Calculated properties

wurtzite AlN in P63mc, Ca on Al's site next to interstitial H, charge +1, spin 1/2, about C1 symmetry, nucleus: N with 4 Al at 1.85 to 1.90 Å, 2.82 Å from the atom with the most spin by DD-PBE0 on HSE06 geometries -> isotropic part of the nitrogen-14 hyperfine tensor 3.15 MHz, axial part b of the ¹⁴N hyperfine interaction (A∥ = a_iso + 2b) 3.24 MHz, ¹⁴N quadrupole coupling constant e²qQ/h 0.15 MHz, spin density integrated over the atom's Voronoi cell 0.056 electrons